Within RPBE, a single Cu adatom on the Co(0001) surface alloy with 25 at.% In in the outermost layer (remark: the added element's arrangement is assumed) is found to have a shortest interatomic distance to Co at the top of the lowest hopping barrier of 2.30 Å, an adatom height at the transition state of the easiest hop, relative to the clean surface's outermost atom of 1.20 Å, a QTAIM (Bader) charge at the saddle point of the lowest-barrier hop of -0.03 e and an unsigned Hirshfeld spin moment of the adatom in the transition state for the easiest hop of 0.03 Bohr magnetons.